Computed values

Within rev-vdW-DF2, the band of the Ge-Cl stretch of Cl bonded to Ge (one mode per cell) at the reacting site after the step SiH3Cl(g) → SiH3* + Cl* (at neighbouring atoms of two dimers in one row (bare Ge and bare Ge)) on Si(001)-(2×1) slab with the remaining surface sites passivated by hydrogen (2.4 nm² cell) (remark: the product may have lower forms) is found to have a harmonic frequency of 355 cm⁻¹.

The band of the umbrella of CH3 bonded to Si (3 modes per cell) at the reacting site after the step O-H* + SiMe3(OEt) → O-SiMe3* + EtOH on amorphous SiO2 slab bearing 4.1 OH per square nanometer of surface (1.5 nm² cell) was studied in rev-vdW-DF2 (remark: such values missed their lab check in r2SCAN+rVV10; one small patch, and a learned potential made the glass; the product may have lower forms), where its intensity-weighted band center in the harmonic approximation equals 1245 cm⁻¹.